{"compound": "orthorhombic hafnium nitride bromide (HfNBr)", "space_group": "Pmmn, no. 59", "system": "two-dimensional structure, thickness 1 layer", "method": "optB88-vdW", "electron affinity (EA) [eV]": 4.14}